Simulation summary

tetragonal V7Ir intermetallic (I4/mmm) | r²SCAN | bulk modulus K 226 GPa
monoclinic CsAsS2 (C2/m) | r2SCAN+rVV10 | bulk modulus K 17 GPa
trigonal Li2In intermetallic (P-3m1) | r²SCAN | bulk modulus K 30 GPa
monoclinic BaLaBiZnO6 (Pc) | r²SCAN | bulk modulus K 128 GPa
hexagonal TaIr7 intermetallic (P-6m2) | r²SCAN | bulk modulus K 362 GPa
monoclinic La2MgSiN4 (P21/m) | r2SCAN+rVV10 | bulk modulus K 142 GPa
tetragonal titanium iron aluminum antimonide (Ti2Fe4AlSb) (P4/mmm) | r²SCAN | bulk modulus K 212 GPa
Mg2AlB2 (Cmmm) | r²SCAN | bulk modulus K 96 GPa